Simulation summary

Q: What does r2SCAN give for Ca2Ti3O8 [Cmm2]?
A: The density is 3.44 g/cm³, the energy above competing phases is 62 meV/atom and the cohesive energy is 6.51 eV/atom.

Task: estimate the r2SCAN+rVV10 result for 1T-Sc2CCl2 [P-3m1, No. 164].
Answer: density 3.18 g/cm³ and cohesive energy 5.63 eV/atom